{"compound": "amorphous multicomponent oxide with In, Ga and Zn cations in a mole ratio of 3:2:1", "system": "O atom (bonded to 3 In and 1 Ga; 2.68 Å from the defect) at an O vacancy holding two H (charge +2; as one H on metal and a hydroxyl; the missing O was bonded to 3 In and 1 Ga; nearest metals In at 2.1 Å, In at 2.2 Å, Ga at 2.4 Å, In at 2.4 Å and Ga at 3.7 Å)", "method": "r2SCAN", "remark": "such values missed their lab check; a learned potential made the glass", "quadrupole coupling C_Q of ¹⁷O [MHz]": 2.52, "field-gradient asymmetry η": 0.66}
{"compound": "amorphous In-Ga oxide (In:Ga = 1:2)", "system": "O atom (bonded to 2 In and 2 Ga; to 1 In and 2 Ga without the defect; 2.57 Å from the defect) at an O vacancy holding one H (charge -1; as H on metal; the missing O was bonded to 1 In and 3 Ga; nearest metals Ga at 1.7 Å, Ga at 1.9 Å, Ga at 2.2 Å, In at 2.5 Å and Ga at 3.4 Å)", "method": "r2SCAN", "remark": "such values missed their lab check; a learned potential made the glass; it may ionize in a larger cell; metals trap two of the electrons, and in HSE06 such forms are almost never as stable as charge +1", "quadrupole coupling C_Q of ¹⁷O [MHz]": 2.20, "field-gradient asymmetry η": 0.66}
{"compound": "a-InZnO (In:Zn = 5:1)", "system": "O atom (neighbours Zn at 2.00 Å (which has 5 O), In at 2.09 Å (6 O), In at 2.12 Å (6 O); 2.66 Å from the defect) at an O vacancy (charge +2; the missing O was bonded to 4 In; nearest metals In at 2.0 Å, In at 2.5 Å, In at 2.9 Å, In at 3.0 Å and Zn at 3.2 Å)", "method": "HSE06 on r2SCAN geometries", "remark": "such values missed their lab check; a learned potential made the glass; includes a lasting rearrangement of the glass", "quadrupole coupling C_Q of ¹⁷O [MHz]": -2.45, "field-gradient asymmetry η": 0.78}
{"compound": "InGaZnO4 in the amorphous state", "system": "O atom (neighbours Ga at 1.86 Å (which has 4 O), Zn at 2.05 Å (5 O), Zn at 2.06 Å (4 O), In at 2.20 Å (5 O); 2.38 Å from the defect) at an O vacancy with one H 2.7 Å away (charge -1; as H on metal; the missing O was bonded to 1 In and 2 Zn; the metals nearest to the vacant site are Zn at 1.2 Å, Zn at 1.8 Å, In at 2.3 Å, Ga at 2.9 Å and Ga at 2.9 Å)", "method": "r2SCAN", "remark": "such values missed their lab check; a learned potential made the glass; metals trap two of the electrons, and in HSE06 such forms are almost never as stable as charge +1; the sign means little, as η is near 1", "quadrupole coupling C_Q of ¹⁷O [MHz]": 1.22, "field-gradient asymmetry η": 0.85}
{"compound": "a-GaZnO (Ga:Zn = 5:1)", "system": "O atom (bonded to 3 Ga at 1.85 to 1.90 Å) (the higher in coupling of 2 such), defect-free, quenched sample 3", "method": "LAK on r2SCAN geometries", "remark": "such values missed their lab check; a learned potential made the glass", "quadrupole coupling C_Q of ¹⁷O [MHz]": 5.82}
{"compound": "a-InGaO (In:Ga = 1:5)", "system": "O atom (bonded to 3 Ga; 3.70 Å from the defect) at interstitial H (charge +1; as a hydroxyl; nearest metals Ga at 2.3 Å, Ga at 2.5 Å, Ga at 2.6 Å, Ga at 3.0 Å and Ga at 3.2 Å)", "method": "LAK on r2SCAN geometries", "remark": "such values missed their lab check; a learned potential made the glass", "quadrupole coupling C_Q of ¹⁷O [MHz]": 5.52}
{"compound": "amorphous multicomponent oxide with In, Ga and Zn cations in a mole ratio of 3:1:1", "system": "O atom (bonded to 4 In; 3.07 Å from the defect) at an O vacancy holding one H (charge +1; as H on metal; the missing O was bonded to 2 In, 1 Ga and 1 Zn; nearest metals Ga at 1.8 Å, Zn at 2.3 Å, In at 2.6 Å, In at 2.9 Å and In at 3.1 Å)", "method": "r2SCAN", "remark": "such values missed their lab check; a learned potential made the glass", "quadrupole coupling C_Q of ¹⁷O [MHz]": 2.48, "field-gradient asymmetry η": 0.78}
{"compound": "a-InGaO (In:Ga = 3:1)", "system": "O atom (of a hydroxyl; neighbours In at 2.15 Å (which has 3 O), In at 2.20 Å (6 O); H at 1.028 Å; 1.03 Å from the defect) at interstitial H (charge -1; as a hydroxyl; nearest metals In at 2.6 Å, In at 2.6 Å, In at 2.9 Å, In at 3.2 Å and In at 3.5 Å)", "method": "HSE06 on r2SCAN geometries", "remark": "such values missed their lab check; a learned potential made the glass; metals trap two of the electrons, and in HSE06 such forms are almost never as stable as charge +1", "quadrupole coupling C_Q of ¹⁷O [MHz]": 6.47, "field-gradient asymmetry η": 0.14}